We ran r²SCAN+rVV10 on the reaction Si-O + HCl → Si-Cl + H-O of one molecule with one Si-O bond in a-Hf₂Si₂O₅N₂ (at a 1.62 Å scissile bond chosen as representative, where the attacked silicon has 4 O ligands and the leaving oxygen binds 1 Si and 2 Hf at 125° and 126° to the bond) (remark: a learned potential made the glass; other bonds change too; the molecule falls apart with no barrier; the attacked bond doesn't fully break) and found that its ZPE-corrected minus uncorrected reaction energy (both measured from the free gas and the empty glass) is 0.14 eV. We ran r²SCAN+rVV10 on the etch step (*NH)2(*O)Si(OH) + HF(g) + H2O(g) → (*NH)2SiF(OH) + *OH + H2O(g) (HF breaking the Si-O back bond, with H2O as the proton's relay) on amorphous Si₂N₂O terminated with 1.7 NH₂, 3.4 OH and 3.4 NH groups per nm² (reacting Si: initial d(Si-O) = 1.62, 1.66 Å, d(Si-N) = 1.70, 1.73 Å, 1.66 Å bond broken, 1.18 nm² supercell) (remark: its edge-sharing tetrahedra may be unusually reactive; one patch of a glass that a learned potential made; one site of one small amorphous model; the surface is metastable, as it has a lower form) and found that its zero-point vibrational energy (ZPVE) correction to the reaction energy, with reactants and products at infinite separation is 0.09 eV. We ran r²SCAN+rVV10 on the ligand transfer F* + AlCl(CH3)2 → CH3* + AlFCl(CH3), which hands CH3 to a top Ga atom (originally bonded to 3 F and 2 O; already with 2 CH3 in place of as many F; already 2.8 Å from its original site) on fluorinated β-phase Ga₂O₃(010) with 11.6 F per square nanometre (in-plane supercell area: 1.37 nm2) (remark: other bonds change too; the surface is metastable, as it has a lower form) and found that its ZPE(separated products) − ZPE(separated reactants) is 0.03 eV. When the reaction O-H* + O-AlMe(OiPr)* → (O)2Al(OiPr)* + CH4 (later ligand exchange; following O-H* + AlMe2(OiPr) → O-AlMe(OiPr)* + CH4; the grafted Al is bonded to one O and one OH of the surface) on amorphous Ta₂O₅ surface with an OH density of 4.7 nm⁻² (1.27 nm² simulation cell) is calculated with r²SCAN+rVV10 (remark: may be largely strain; one patch of a glass that a learned potential made), the ZPE correction to the reaction energy, with separated products as the final state is -0.03 eV.